Computed values

hydroxylated α-cristobalite SiO2(101) with 4.9 single silanols per nm², reaction O-Hf(NEtMe)3* → O-HfH(NEtMe)2* + MeN=CHMe (β-hydride elimination; following O-H* + Hf(NEtMe)4 → O-Hf(NEtMe)3* + HNEtMe; the grafted Hf is bonded to one O and one OH of the surface), 1.63 nm² cell by HSE06-D3(BJ)//r2SCAN+rVV10 (remark: not checked against measurements; the saddle may be that of another motion) -> E_act 1.77 eV, reverse barrier from the adsorbed products 0.45 eV, overall kinetic barrier for reaction and desorption (largest cumulative climb between any state and a later one) 2.24 eV
Si(001)-(2×1):Cl, reaction PH3(g) + Cl* → PH2* + HCl(g) (exchange with a surface group; the two bonds swap partners) at a surface Si atom, 2.36 nm² cell by ωB97M-V//r2SCAN+rVV10 (remark: not checked against measurements) -> surface reaction barrier from the adsorbed reactant, E_act 1.14 eV, transition-state energy relative to the separated reactants 0.99 eV, barrier for the back reaction out of an intermediate 0.11 eV